First-principles data

Compound  Space group  Case  Theory  Remark  Result
bare (0001) face of ruthenium  -  tetrakis(dimethylamido)hafnium adsorbed on a full inhibitor layer of ethanol (bound by EtOH → C2H5O* + ½ H2; 5.7 per nm²), less one molecule per cell,, surface cell area 1.57 nm²  r²SCAN+rVV10  not checked against measurements; the inhibitors move aside, over an unknown barrier  molecular adsorption energy (negative if bound) -0.57 eV
Ni_Al substitution at the Σ5 (210)[001] STGB in Cu3Au-type Al₃Sc  -  solute coverage 2.68 atoms/nm²  r²SCAN + Landauer transport  this method missed its lab check on pure metals' clean boundaries; may not be converged  solute-induced increase in specific grain boundary resistance 0.92 fΩ m²; resistance-area product 2.46 fΩ m²; average electron reflection coefficient 58.6 %; G/A (Landauer) 0.2385 ×10¹⁵ S/m²
Σ9 (111)/(-1-15)[1-10] asymmetric tilt grain boundary in diamond-cubic Si  -  -  DFT-PBEsol  from thin grains and few k-points, so it can be tenths of an eV off  calculated gap energy Eg 0.61 eV
amorphous oxide with a metal composition of In:Ga:Zn = 5:1:6  -  Zn atom (bonded to 4 O; 3.12 Å from the defect) at an O vacancy (charge 0; the missing O was bonded to 2 In and 2 Zn; nearest metals Zn at 1.7 Å, In at 1.8 Å, In at 2.0 Å, Zn at 2.4 Å and Zn at 3.1 Å)  HSE06 on r²SCAN geometries  such values missed their lab check; a learned potential made the glass  ⁶⁷Zn quadrupolar coupling constant C_Q -16.0 MHz
Pb2ZrTiO6  R3m  interstitial As  DFT-r2SCAN  -  net atomic charge of As from Bader analysis, defect charge state +5 2.24 e; net atomic charge of As from Bader analysis, defect charge state +3 1.43 e; net atomic charge of As from Bader analysis, defect charge state +2 1.13 e; net atomic charge of As from Bader analysis, defect charge state +1 0.81 e; net atomic charge of As from Bader analysis, defect charge state -1 -0.09 e
amorphous SiO2 with 4.1 OH per nm²  -  inhibitor layer of HCOOH (bound by HCOOH + OH* → CHO2* + H2O), 1.45 nm² cell  r²SCAN+rVV10  this method missed its lab check on layers' densities and losses; one patch of a glass that a learned potential made; the slab has a lower form  differential reaction energy per molecule between coverages of 0 and 0.7 nm⁻² -0.04 eV; differential reaction energy per molecule between coverages of 0.7 and 1.4 nm⁻² 0.13 eV; differential reaction energy per molecule between coverages of 1.4 and 2.1 nm⁻² 0.33 eV; differential reaction energy per molecule between coverages of 2.1 and 2.8 nm⁻² 0.29 eV; differential reaction energy per molecule between coverages of 2.8 and 3.4 nm⁻² 0.40 eV
*CH₃NCH₂ → *CH₃NCH + *H on the Al/Ir-terminated IrAl(110) facet  -  -  harmonic transition-state theory on RPBE//rev-vdW-DF2  the saddle has no imaginary mode on a rigid slab  200 °C forward rate constant, log10(k/s⁻¹) 8.6; 300 °C forward rate constant, log10(k/s⁻¹) 9.4; 400 °C forward rate constant, log10(k/s⁻¹) 9.9; common logarithm of the rate constant of the back reaction in s⁻¹ per site, at 300 °C and unit coverages 2.5; base-10 logarithm of the reactive sticking coefficient at 300 °C -3.8
tetragonal rutile tin(IV) oxide  -  Fe_Sn center, charge -1, spin 5/2, about D2h symmetry  PBEsol on HSE06 geometries  -  net spin magnetization summed over all Fe sites 4.07 electrons; net spin magnetization summed over all O sites 0.87 electrons; net spin magnetization summed over all Sn sites 0.06 electrons
gaseous CuCl(NH2)  -  name: amidochlorocopper  binary-encounter-Bethe (BEB) theory on Hartree-Fock orbitals with an ωB97M-V threshold  not checked against measurements; its ionization threshold is unsure; Hartree-Fock's electronic state may differ from DFT's  ⟨σ_ion v⟩ for Maxwellian electrons at kT_e = 2 eV 2.7e-16 m³/s; ⟨σ_ion v⟩ for Maxwellian electrons at kT_e = 3 eV 2e-15 m³/s; ⟨σ_ion v⟩ for Maxwellian electrons at kT_e = 5 eV 1.2e-14 m³/s; ⟨σ_ion v⟩ for Maxwellian electrons at kT_e = 10 eV 5.8e-14 m³/s
bare (110) face of tungsten  -  reaction Mo(NtBu)2(NMe2)2 → Mo(NtBu)(NMe2)2* + NtBu* (Mo(NtBu)2(NMe2)2 = bis(tert-butylimido)bis(dimethylamido)molybdenum) at a full inhibitor layer of ethanol (bound by EtOH → C2H5O* + ½ H2; 6.7 per nm²), surface cell area 1.48 nm²  rev-vdW-DF2//r²SCAN+rVV10  not checked against measurements; a structure isn't fully relaxed; from a constrained structure, not a true saddle; its electronic state is in doubt; the inhibitors move aside, over an unknown barrier  transition-state energy referenced to the reactants at infinite separation 7.17 eV; surface reaction barrier starting from the adsorbed state 7.88 eV; shift of the transition-state energy by the inhibitor, inhibited less uninhibited surface, each at its best site 11.62 eV
underdense amorphous InGaZnO₄ of density 4.75 g/cm³  -  In atom (bonded to 6 O; 2.72 Å from the defect) at interstitial H (charge +1; as a hydroxyl; nearest metals Ga at 2.3 Å, Ga at 2.6 Å, In at 2.7 Å, Ga at 2.9 Å and Ga at 3.1 Å)  DFT-r2SCAN  such values missed their lab check, which had only other elements; a learned potential made the glass; includes a lasting rearrangement of the glass  ¹¹⁵In nuclear quadrupole coupling constant (C_Q) -66 MHz; asymmetry ηQ of the quadrupole coupling tensor 0.83
a-InZnO (In:Zn = 5:1)  -  O atom (bonded to 3 In at 1.99 to 2.11 Å), undefected host, quenched structure no. 2  r²SCAN with semicore states  such values missed their lab check; a learned potential made the glass  NQCC C_Q for ¹⁷O 4.71 MHz